Calculated properties

With MACE-MPA-0 (machine-learned potential), we obtain for Ni10Zn3Si3 (Amm2) an enthalpy of formation of -0.37 eV/atom.
Calculations on SrSnN2 (P4/nmm) (at 20 GPa) with r²SCAN yield an average electron effective mass of 0.37 m_0.
With optB86b-vdW, we obtain for GeSi3O8 (P-4) (remark: doubtful: it includes the strain energy of another functional's geometry) an enthalpy of formation of -2.61 eV/atom.
With HSE, we obtain for ZnGeAs2 (R3m) a computed band gap Eg of 0.00 eV. In the lab, ZnGeAs2 (I-42d) shows a band gap of 1.15 eV.